Computed values

gas-phase reaction SiH3(NC4H8) → SiH2 + pyrrolidine, NC4H8: pyrrolidino; transition-state theory on r2SCAN-D4//PBE0-D3(BJ) (remark: not checked against measurements; the saddle lies below the separated products); log10 of the high-pressure-limit unimolecular rate constant k∞ in s⁻¹ at 200 °C: -15.1; log10 of the high-pressure-limit unimolecular rate constant k∞ in s⁻¹ at 300 °C: -10.0; log10 of the high-pressure-limit unimolecular rate constant k∞ in s⁻¹ at 400 °C: -6.5
gas-phase reaction SbH2(OiPr) → SbH + iPrOH; transition-state theory on ωB97M(2)//PBE0-D3(BJ) (remark: not checked against measurements; the products need a change of spin); log10 of the high-pressure-limit unimolecular rate constant k∞ in s⁻¹ at 200 °C: -8.1; log10 of the high-pressure-limit unimolecular rate constant k∞ in s⁻¹ at 300 °C: -4.4; log10 of the high-pressure-limit unimolecular rate constant k∞ in s⁻¹ at 400 °C: -1.7
the gas-phase reaction TiCp(OtBu)3 → TiCp(OH)(OtBu)2 + Me2C=CH2; transition-state theory on ωB97M(2)//PBE0-D3(BJ) (remark: not checked against measurements); log10 of the high-pressure-limit unimolecular rate constant k∞ in s⁻¹ at 200 °C: -11.5; log10 of the high-pressure-limit unimolecular rate constant k∞ in s⁻¹ at 300 °C: -7.0; log10 of the high-pressure-limit unimolecular rate constant k∞ in s⁻¹ at 400 °C: -3.9
gas-phase reaction S(OMe)2 → SH(OMe) + HCHO; transition-state theory on PBE0-D3(BJ) (remark: not checked against measurements); log10 of the high-pressure-limit unimolecular rate constant k∞ in s⁻¹ at 200 °C: -21.8; log10 of the high-pressure-limit unimolecular rate constant k∞ in s⁻¹ at 300 °C: -15.6; log10 of the high-pressure-limit unimolecular rate constant k∞ in s⁻¹ at 400 °C: -11.3